First-principles data

CuPt-ordered InAlP2 (R3m), substitutional tin on the phosphorus site (next to 3 Al and 1 In), 1-in-14 replacement by r²SCAN (remark: doubtful: it includes the strain energy of another functional's geometry) -> substitutional energy 2.6 eV
HfTiC2 (P4/mmm), W substituting for Ti, 1 in 8 by MACE-MPA-0 (machine-learned potential) -> substitutional energy 1.3 eV
GaAlPAs (P3m1), Si substituting for Ga (next to 3 As and 1 P), 1 in 8 by SevenNet-0 (machine-learned potential) -> substitutional energy 0.6 eV
half-Heusler MgCuBi, substitutional tellurium on the bismuth site, 1-in-8 replacement by PET-OMat-S (machine-learned potential) -> substitutional energy -0.4 eV
Sn3SiGe4 (P-43m), substitutional antimony on the silicon site, 1-in-4 replacement by BLYP (remark: doubtful: it includes the strain energy of another functional's geometry) -> substitutional energy 0.1 eV
Au (Im-3m), In substituting for Au, 1 in 32 by PBE (remark: doubtful) -> substitutional energy -0.2 eV
TiTaSi4 (C2), Ga substituting for Si (site 4 of 4), 1 in 20 by PBE -> substitutional energy -0.1 eV
Pt2PdNiSi4 (Pm), substitutional copper on the nickel site, 1-in-4 replacement by PBEsol (remark: doubtful: it includes the strain energy of another functional's geometry) -> substitutional energy 1.2 eV